Simulation summary

Al alloyed with Mg (T = 850 K) was studied in r2SCAN, where its free energy change per solute atom on segregation from the bulk to grain boundaries equals -0.316 eV, its solute segregation energy at the strongest trapping site equals -0.421 eV and its solute misfit volume equals 5.551 Å^3.

Within r2SCAN, Co alloyed with Mg (T = 400 K) is found to have a free energy change per solute atom on segregation from the bulk to grain boundaries of -0.624 eV, a solute segregation energy at the strongest trapping site of -1.024 eV and a solute misfit volume of 4.742 Å^3.

Cd in Ta at 550 K was studied in r2SCAN, where its free energy change per solute atom on segregation from the bulk to grain boundaries equals -0.420 eV, its solute segregation energy at the strongest trapping site equals -0.324 eV and its solute misfit volume equals 1.522 Å^3.

Within r2SCAN, Ir in Al at 850 K is found to have a free energy change per solute atom on segregation from the bulk to grain boundaries of -0.657 eV, a solute segregation energy at the strongest trapping site of -0.826 eV and a solute misfit volume of -7.568 Å^3.

Se in Cu at 800 K was studied in r2SCAN, where its free energy change per solute atom on segregation from the bulk to grain boundaries equals -0.774 eV, its solute segregation energy at the strongest trapping site equals -1.107 eV and its solute misfit volume equals 7.649 Å^3.

Ag alloyed with B (T = 900 K) was studied in r2SCAN, where its free energy change per solute atom on segregation from the bulk to grain boundaries equals -0.231 eV, its solute segregation energy at the strongest trapping site equals -0.742 eV and its solute misfit volume equals 10.963 Å^3.